Compound & Space group & Theory & Remark & Alloy formation enthalpy from the P4/nmm parent compounds WO$_{3}$ and WS$_{3}$ [meV per atom] \\
\hline
WS$_{2}$O & #67 & PBEsol & doubtful: the cell and its end members may not have kept one structure & -4.022 \\